Computed values

1. RhO(OH) [Fdd2]: r2SCAN+rVV10 D_calc 6.93 g/cc, cohesion energy 4.53 eV per atom
2. LaRuB4 [Cmmm, #65]: r2SCAN meta-GGA D_calc 7.03 g/cc, energy relative to competing phases 96 meV per atom, cohesion energy 6.35 eV per atom, electronic density of states at the Fermi level N(E_F) 0.13 per eV per atom
3. PdBrCl [R-3]: r2SCAN+rVV10 D_calc 4.94 g/cc, energy relative to competing phases 9 meV per atom, cohesion energy 2.96 eV per atom
4. EuMgSi [P-62m, #189]: r2SCAN meta-GGA D_calc 4.78 g/cc, energy relative to competing phases 12 meV per atom, cohesion energy 3.36 eV per atom, electronic density of states at the Fermi level N(E_F) 0.15 per eV per atom
5. CeFeB2 [Pnma, #62]: r2SCAN meta-GGA D_calc 7.79 g/cc, energy relative to competing phases 61 meV per atom, cohesion energy 5.61 eV per atom
6. CsNiO2 [C2/c, #15]: r2SCAN+U D_calc 4.21 g/cc, energy relative to competing phases 10 meV per atom
7. Li2BaSnSe4 [I-42m, #121]: DFT (PBE) D_calc 4.39 g/cc, energy relative to competing phases -29 meV per atom, cohesion energy 3.53 eV per atom
8. MgCd3Te4 [R3m, #160]: r2SCAN+D3 D_calc 5.28 g/cc, energy relative to competing phases 0 meV per atom